Computed values

| Compound | System | Method | Indium-115 quadrupole coupling constant eQV_zz/h [MHz] | Atomic spin population (Voronoi partitioning) [electrons] |
|---|---|---|---|---|
| c-indium oxide | aluminum-molybdenum pair (Al_In–Mo_In), charge +2, spin 1/2, on the In site with 6 O at a mean 2.18 Å and the In site with 6 O at a mean 2.19 Å, about C1 symmetry, nucleus: In with 6 O at 2.11 to 2.28 Å, 3.38 Å from the atom with the most spin | PBEsol on HSE06 geometries | 138 | 0.019 |